Calculated properties

Task: estimate the optB88-vdW result for a 2D slab of Tl$_{2}$HfSe$_{3}$ (space group P2$_{1}$/m, #11) (1L).
Answer: electron affinity 3.4 eV

Q: What does MGGAC give for the Rb$_{2}$Se$_{5}$(010) surface (space group C2/m, #12) (film thickness 8.5 Å)?
A: The electron affinity is 2.9 eV.

Q: What does HSE give for the Cs$_{2}$TeO$_{2}$F$_{4}$(010) surface (space group C2/m, #12) (film thickness 9.4 Å)?
A: The electron affinity is 2.2 eV.

Task: estimate the r²SCAN result for the (010) surface of AuAsTe (space group Pnma) (9.0 Å film).
Answer: electron affinity 4.8 eV

Q: What does r2SCAN+rVV10 give for a sheet of NiS2 (space group P21/c) (2 layers)?
A: The electron affinity is 4.6 eV.

Task: estimate the LDA result for a 2D slab of Hf$_{4}$TiSSe$_{9}$ (space group Cm, #8) (1L).
Answer: electron affinity 5.5 eV

Q: What does r2SCAN+D3(BJ)-ATM give for a 2D slab of ZrS$_{2}$Br$_{2}$ (space group P-1, #2) (4-layer slab)?
A: The electron affinity is 4.6 eV.

Q: What does r2SCAN+D3(BJ) give for a sheet of BiSb3Te6 (space group Pm) (1 layer)?
A: The electron affinity is 4.2 eV.

Q: What does r²SCAN give for the (001) surface of SnN2 (space group Pa-3) (7.6 Å film)?
A: The electron affinity is 3.9 eV.

Q: What does r²SCAN give for the BaMoSbO$_{6}$(11-20) surface (space group P312, #149) (film thickness 10.8 Å)?
A: The electron affinity is 4.4 eV.

Task: estimate the r²SCAN result for the (100) surface of BeHgS2 (space group Pmn21) (3.7 Å film).
Answer: electron affinity 3.8 eV

Task: estimate the TM result for a 2D slab of Sn$_{2}$TeS$_{6}$ (space group P-31m, #162) (2-layer slab).
Answer: electron affinity 4.8 eV

Q: What does vdW-DF3-opt2 give for the ZnPbF$_{6}$(10-10) surface (space group R-3, #148) (film thickness 7.6 Å)?
A: The electron affinity is 8.1 eV.

Task: estimate the BEEF-vdW result for the AuBiAs(001) surface (space group P2$_{1}$3, #198) (film thickness 6.6 Å).
Answer: electron affinity 4.6 eV

Q: What does HSE give for Ga substituting for In (site 1 of 4) in a sheet of In4Se3S (6.25% Ga)?
A: The electron affinity is 4.2 eV.

Task: estimate the r²SCAN result for the ZnHfN$_{2}$(110) surface (space group I-42d, #122) (film thickness 6.6 Å).
Answer: electron affinity 2.5 eV

Task: estimate the HSE12 result for the (010) surface of Mg2HgS3 (space group Fdd2) (18.2 Å film).
Answer: electron affinity 3.8 eV

Q: What does LDA give for the lanthanum scandium oxide(001) surface (space group P2$_{1}$/m, #11) (film thickness 19.2 Å)?
A: The electron affinity is 2.2 eV.

Q: What does LAK give for a 2D slab of WMoO$_{6}$ (space group Pm, #6) (1L) (remark: doubtful)?
A: The electron affinity is 7.6 eV.

Q: What does r²SCAN give for the BaMgAsH(11-20) surface (space group P3m1, #156) (film thickness 4.5 Å)?
A: The electron affinity is 1.9 eV.

Q: What does GGA-PBEsol give for a 2D slab of Ga$_{2}$TeS?
A: The electron affinity is 4.1 eV.

Task: estimate the r²SCAN result for the (100) surface of BaMgS2 (space group Pnma) (10.7 Å film).
Answer: electron affinity 3.4 eV

Q: What does GGA-PBEsol give for the (010) surface of RbAgHgSe2 (space group C2/m) (8.8 Å film)?
A: The electron affinity is 3.1 eV.

Task: estimate the GGA-PBEsol result for the Cs$_{2}$K$_{2}$HgSb$_{2}$(11-20) surface (space group R-3m, #166) (film thickness 12.2 Å).
Answer: electron affinity 2.1 eV

Q: What does TM give for the (100) surface of Ti3Pt3Ge2Si (space group Imm2) (4.2 Å film)?
A: The electron affinity is 4.1 eV.

Task: estimate the PBEsol+D3(BJ) result for the Cd$_{3}$ZnS$_{3}$Te(11-20) surface (space group R3m, #160) (film thickness 4.1 Å).
Answer: electron affinity 4.6 eV

Q: What does r²SCAN give for the Ba$_{2}$HfS$_{2}$Se$_{2}$(100) surface (space group I4/mmm, #139) (film thickness 12.3 Å)?
A: The electron affinity is 3.5 eV.

Q: What does r2SCAN+rVV10 give for the Pb$_{5}$Se$_{2}$Te$_{3}$(11-20) surface (space group R-3m, #166) (film thickness 8.9 Å)?
A: The electron affinity is 3.7 eV.

Task: estimate the HSEsol result for a (001) film of GaBr2 (about 10 Å thick, with I for the outermost Br).
Answer: electron affinity 3.4 eV

Task: estimate the LDA result for the KNaZnO$_{2}$(001) surface (space group C2/c, #15) (film thickness 8.9 Å).
Answer: electron affinity 2.4 eV

Q: What does HISS give for the calcium zirconium trioxide(010) surface (space group Cmcm, #63) (film thickness 5.2 Å)?
A: The electron affinity is 1.1 eV.

Q: What does HISS+SOC give for the distorted perovskite strontium hafnium sulfide(100) surface (film thickness 3.5 Å)?
A: The electron affinity is 4.1 eV.